Calculated properties

| Formula | Symmetry | Theory | Constant-volume specific heat capacity at 298 K [J/(g K)] |
|---|---|---|---|
| La$_{4}$Cu$_{4}$O$_{4}$SeS$_{3}$ | P4mm, tetragonal | r²SCAN | 0.344 |
| vacancy-ordered double perovskite Rb$_{2}$TiCl$_{6}$ | - | r²SCAN+rVV10 | 0.490 |
| NaLi$_{2}$LaP$_{2}$ | P$\bar{3}$m1, trigonal | r²SCAN | 0.560 |
| Co(C10H8N2)(C2O4) | C2 | r²SCAN+rVV10 | 0.891 |
| MoO$_{2}$ | R3m, rhombohedral | r²SCAN+U+rVV10 | 0.394 |
| antifluorite Na$_{2}$S | - | r²SCAN | 0.900 |
| LiGaSi | F-43m | r²SCAN | 0.621 |
| LiCuO | I4/mmm, tetragonal | r²SCAN | 0.670 |
| Ti$_{2}$FePtSb$_{2}$ | I$\bar{4}$2d, tetragonal | r²SCAN | 0.234 |
| C$_{8}$H$_{6}$O$_{6}$Pb | P$\bar{1}$, triclinic | r²SCAN+rVV10 | 0.577 |
| delta-CsPbI$_{3}$ | - | r²SCAN+rVV10 | 0.172 |
| YCuO3 | Pnma | r²SCAN | 0.483 |